DFT results

| formula | symmetry | case | functional | result |
|---|---|---|---|---|
| SnAg2BaS4 | I222 | (010)-oriented surface, 7.1 Å thin film | r2SCAN+rVV10 | EA 3.94 eV |
| Zn3CdMgO5 | R3m | Sn_Cd defect, 1-in-4 replacement | r2SCAN meta-GGA | calculated max. energy gap near E_F 0.486 eV; calculated ε(lowest unoccupied) − ε(highest occupied) 0.486 eV |
| MoW2Nb2 | I4/mmm | neutral Mo_Nb defect, calculated in a cell of 25 atoms | r2SCAN meta-GGA | average nearest-neighbor outward relaxation at the defect site -0.021 angstrom; greatest distance moved by any host atom 0.023 angstrom |
| Ti4HfN5 | I4/m | - | DFT (PBEsol) | ΔH_f -1.94 eV atom⁻¹ |
| GaSb | - | - | WC | calculated ε(lowest unoccupied) − ε(highest occupied) 0.000 eV |
| Co2GeSi | P21 | (001)-oriented surface, 9.0 Å thin film | DFT (PBEsol) | vacuum work function 4.59 eV |
| Au3Sc | P63/mmc | (0001)-oriented surface, 9.6 Å thin film | r2SCAN meta-GGA | vacuum work function 4.36 eV |
| Mg6SiSnGe | Imm2 | - | DFT (PBEsol) | isotropic shear modulus μ (Hill approximation) 38.99 GPa; modulus of elasticity (Hill average) 93.14 GPa; highest Γ-point phonon frequency of the simulation cell 298.0 cm^-1; ΔE_mix vs. Immm Mg6SiGe2 and Immm Mg6SiSn2 6.252 meV atom⁻¹; Poisson's ratio (Voigt–Reuss–Hill average) 0.194; polycrystalline longitudinal elastic wave velocity v_l 5.876 km/s |